{"formula": "CaLa2TiO6", "sg": "P21/c", "case": "+1.5% axial strain in the [010] direction", "xc": "PBEsol", "remark": "doubtful: the differences between the cells may be largely numerical noise or rounding", "electron effective mass m* [m₀]": 1.68}
{"formula": "In6AlP4As3", "sg": "R3m", "xc": "r²SCAN", "electron effective mass m* [m₀]": 0.06}
{"formula": "LuIn2GaO6", "sg": "R3", "xc": "PBE", "electron effective mass m* [m₀]": 0.23}
{"formula": "ordered Mg0.375Zn0.625Se", "sg": "Pm", "xc": "LAK", "electron effective mass m* [m₀]": 0.18}